First-principles data

Ir(acac)(CO)$_2$* → Ir(acac)(CO)* + CO* on Ir(211) (Al precoverage 4.4 nm⁻²), 1.82 nm² cell, acac: acetylacetonate | harmonic transition-state theory on rev-vdW-DF2 (remark: this method missed its lab check on clean surfaces' barriers; an adsorbed state may be short-lived; only an estimate, as no saddle converged; may be too fast, as any rise to the separated fragments isn't counted) | log10 k$_f$(200 °C) in s⁻¹: 2.2 | log10 k$_f$(300 °C) in s⁻¹: 3.9 | log10 k$_f$(400 °C) in s⁻¹: 5.0
reaction Ru(C6H6)(chd)* → Ru(cyclo[CCHCHCHCHCH])(chd)* + H* on Ru(10-15) precovered with 11.8 H per nm², 1.69 nm² cell, chd: 1,3-cyclohexadiene | harmonic transition-state theory on optB88-vdW//rev-vdW-DF2 (remark: the same calculation in rev-vdW-DF2 missed its lab check on clean surfaces' barriers; an adsorbate's ring lies on the surface, and has nearly left its metal; may be too fast, as any rise to the separated fragments isn't counted) | log10 k$_f$(200 °C) in s⁻¹: 5.4 | log10 k$_f$(300 °C) in s⁻¹: 6.8 | log10 k$_f$(400 °C) in s⁻¹: 7.8